According to PBEsol, Ba₂CdAsP in Ima2, orthorhombic has a ΔE_mix vs. Ibam Ba₂CdAs₂ and Ibam Ba₂CdP₂ of 1.942 meV/atom.